Simulation summary

* HfZrTiSiO8 [P2], -1% biaxial strain in the (100) plane: DFT-PBEsol energy difference ΔE with respect to the unstrained lattice 1.795 meV per atom, direction-averaged in-plane stress σip (positive for tension) -2.244 GPa
* vacancy-ordered double perovskite cesium hexachlorotellurate, ε_biax = +1% in the (001) plane: CHGNet 0.3.0 (machine-learned potential) energy difference ΔE with respect to the unstrained lattice 0.180 meV per atom, direction-averaged in-plane stress σip (positive for tension) 0.078 GPa
* PbCdSnTe3 [Cm], +1.5% [100] uniaxial strain: PET-OMat-S (machine-learned potential) energy difference ΔE with respect to the unstrained lattice 0.361 meV per atom, uniaxial stress σ (positive in tension) 0.242 GPa
* NaSb3O9 [P6/mmm], -1% biaxial strain in the (0001) plane: PET-OMat-S (machine-learned potential) energy difference ΔE with respect to the unstrained lattice 3.432 meV per atom, direction-averaged in-plane stress σip (positive for tension) -3.781 GPa
* NbW2CN2 [C2], sheared by +2.25% between the [100] and [010] axes: PET-OMat-S (machine-learned potential) energy difference ΔE with respect to the unstrained lattice 3.531 meV per atom, shear component of the stress tensor 4.695 GPa
* ZrPtSi2 [Pmn21], ε_biax = +1.5% in the (001) plane: MACE-MPA-0 (machine-learned potential) energy difference ΔE with respect to the unstrained lattice 5.114 meV per atom, direction-averaged in-plane stress σip (positive for tension) 3.407 GPa
* KTaO3 (potassium tantalum oxide) [Pm-3m], ε_biax = -0.8% in the (001) plane: DFT-PBEsol energy difference ΔE with respect to the unstrained lattice 2.853 meV per atom, direction-averaged in-plane stress σip (positive for tension) -4.245 GPa
* SiGe [I-4m2], +2% [110] uniaxial strain: DFT-PBEsol energy difference ΔE with respect to the unstrained lattice 2.719 meV per atom, uniaxial stress σ (positive in tension) 2.163 GPa
* CrMn2GaN [P4/mmm], ε_biax = -2% in the (001) plane: PET-OMat-S (machine-learned potential) energy difference ΔE with respect to the unstrained lattice 9.657 meV per atom, direction-averaged in-plane stress σip (positive for tension) -7.819 GPa
* InGaAl2S5O [P1], -3% biaxial strain in the (001) plane: SevenNet-l3i5 (machine-learned potential) energy difference ΔE with respect to the unstrained lattice 14.08 meV per atom, direction-averaged in-plane stress σip (positive for tension) -3.946 GPa
* Mg2SnSiO6 [R3], -1.5% [0001] uniaxial strain: DFT-PBEsol energy difference ΔE with respect to the unstrained lattice 1.808 meV per atom, uniaxial stress σ (positive in tension) -3.548 GPa
* CSi2 [P-3m1], +1.5% [11-20] uniaxial strain: Tersoff (force field) energy difference ΔE with respect to the unstrained lattice 2.642 meV per atom, uniaxial stress σ (positive in tension) 4.400 GPa
* Ta6CN2 [P312], ε_biax = -0.8% in the (10-10) plane: PET-OMAD-S (machine-learned potential) energy difference ΔE with respect to the unstrained lattice 2.378 meV per atom, direction-averaged in-plane stress σip (positive for tension) -3.744 GPa
* MgZn3O4 [P3m1], ε_biax = +3% in the (0001) plane: PET-MAD-S 1.6 (machine-learned potential) energy difference ΔE with respect to the unstrained lattice 13.20 meV per atom, direction-averaged in-plane stress σip (positive for tension) 5.614 GPa
* BaSrNbTiO6 [P4mm], ε_biax = -1.2% in the (001) plane: SevenNet-0 (machine-learned potential) energy difference ΔE with respect to the unstrained lattice 3.761 meV per atom, direction-averaged in-plane stress σip (positive for tension) -3.864 GPa
* Ta2NbV3N6 [P-6], +3% (0001) biaxial strain, out-of-plane dimension fixed: DFT-r2SCAN energy difference ΔE with respect to the unstrained lattice 40.83 meV per atom, direction-averaged in-plane stress σip (positive for tension) 19.90 GPa